DFT results

Q: What does r²SCAN give for the (116) surface of V3Re2Os2Al (I4/mmm)?
A: The surface energy is 3.41 J/m2.

Task: estimate the r²SCAN result for an orthorhombic Li11Ti24N36(201) slab (Cmmm).
Answer: surface energy 1.23 J/m2

Task: estimate the r²SCAN result for an orthorhombic Ca3Mo2O9(102) slab (Pnma) (remark: perhaps lowered by a distortion).
Answer: surface energy 0.48 J/m2

Q: What does r²SCAN give for the (112) surface plane of tetragonal tungsten monophosphide (WP) (I41md)?
A: The surface energy is 1.70 J/m2.

Task: estimate the r²SCAN result for a cubic Ni20InSn2B6(110) slab (Fm-3m) (nonmagnetic calculation).
Answer: surface energy 2.20 J/m2

Task: estimate the r²SCAN result for the (111) surface plane of cubic zinc dinitrate (Zn(NO3)2) (Pa-3).
Answer: surface energy 0.21 J/m2

Q: What does r²SCAN give for a tetragonal Ti3GeO8(201) slab (P4122)?
A: The surface energy is 0.80 J/m2.

Q: What does r²SCAN give for the (001) surface of Ba2Gd7Sb5Te4 (I4/mmm)?
A: The surface energy is 0.27 J/m2.

Q: What does r²SCAN give for a cubic Na3La(O2)3(210) slab (P213)?
A: The surface energy is 0.63 J/m2.

Task: estimate the r²SCAN result for the (101) surface of Ca3Ag8BeV16O48 (P1) (remark: perhaps lowered by a distortion).
Answer: surface energy 0.62 J/m2

Task: estimate the r²SCAN result for an orthorhombic NiTlBi2(001) slab (Pnma) (nonmagnetic calculation).
Answer: surface energy 0.18 J/m2

Q: What does r²SCAN give for an orthorhombic Cd2TaNbO7(010) slab (Imma)?
A: The surface energy is 1.15 J/m2.

Task: estimate the r²SCAN+rVV10 result for an orthorhombic Y3Ge4Br(001) slab (Pmmn).
Answer: surface energy 0.27 J/m2

Task: estimate the r²SCAN+rVV10 result for a cubic IrTe3(110) slab (Im-3).
Answer: surface energy 0.07 J/m2

Task: estimate the r²SCAN+rVV10 result for a tetragonal CuInHfS4(110) slab (P4122).
Answer: surface energy 0.65 J/m2

Task: estimate the r²SCAN+rVV10 result for the (121) surface of Cs2LiAlAs2 (Pmmn) (remark: perhaps lowered by a distortion).
Answer: surface energy 0.33 J/m2